Formula; Symmetry; Functional; Formation energy [eV per atom]
Sc₂TaNbSe₈; No. 5; r2SCAN meta-GGA; -1.15